a free-standing (001) film of 6 cation layers cut from tetragonal (P42/nmc) HfO2, indexed on a 3.6 × 3.6 × 5.2 Å cell, with 2 HF taken up on each face per 25 Å² cell; one-shot HSE06 on r²SCAN+rVV10 orbitals and geometries (remark: not checked against measurements; it may have no barrier to the lower form; sensitive to the arrangement of H; only metastable; the k-mesh can miss a band edge); ionisation energy (mean of both faces) 8.25 eV; electron affinity (mean of both faces) 2.30 eV; computed band gap (counting any surface states) 6.0 eV